formula, case, theory, remark, ¹⁷O QCC (C_Q) [MHz]
amorphous In-Zn oxide (In:Zn = 1:3), "O atom (bonded to 3 In and 1 Zn; 3.28 Å from the defect) at an O vacancy holding two H (charge 0; as two H on metals; the missing O was bonded to 4 Zn; nearest metals Zn at 1.7 Å, Zn at 2.0 Å, Zn at 2.5 Å, Zn at 3.1 Å and Zn at 3.4 Å)", LAK on r²SCAN geometries, such values missed their lab check; a learned potential made the glass; includes a lasting rearrangement of the glass, 2.65